Calculated properties

- CsErNb6Br18 (P-31c, #163): r2SCAN+rVV10 electric field gradient Vzz at Cs 3.16 ×10²¹ V/m², ηQ(Cs) 0.00, magnitude of the Cs quadrupole coupling constant 0.262 MHz, highest NQR transition frequency for Cs 0.056 MHz, electric field gradient Vzz at Nb -2.69 ×10²¹ V/m², ηQ(Nb) 0.11
- SrBe2AsP (I4mm): DFT-r2SCAN electric field gradient Vzz at P -1.28 ×10²¹ V/m², ηQ(P) 0.00